Simulation summary

PET-OMAD-S (machine-learned potential) run on Zr₄PtCu (space group I422) finished: elastic stiffness c11 = 147.2 GPa, elastic stiffness c12 = 122.7 GPa, elastic stiffness c13 = 96.16 GPa, elastic stiffness c33 = 167.6 GPa, elastic stiffness c44 = 30.73 GPa
HSEsol run on ZrNbMo₂Ge₂ (space group P4mm) (remark: doubtful: the cell is unstable against strain in DFT) finished: elastic stiffness c11 = 239.7 GPa, elastic stiffness c12 = 264.1 GPa, elastic stiffness c13 = 114.6 GPa, elastic stiffness c33 = 407.6 GPa, elastic stiffness c44 = 92.63 GPa
PBEsol run on Zr₃Te (space group Pm3̄m) (remark: doubtful: the cell is unstable against strain in DFT) finished: elastic stiffness c11 = 96.13 GPa, elastic stiffness c12 = 120.5 GPa, elastic stiffness c44 = 66.00 GPa
PBEsol run on HfMoSn (space group I4/mmm) (remark: doubtful: the cell is unstable against strain in DFT) finished: elastic stiffness c11 = 95.72 GPa, elastic stiffness c12 = 141.0 GPa, elastic stiffness c13 = 112.7 GPa, elastic stiffness c33 = 268.7 GPa, elastic stiffness c44 = 23.27 GPa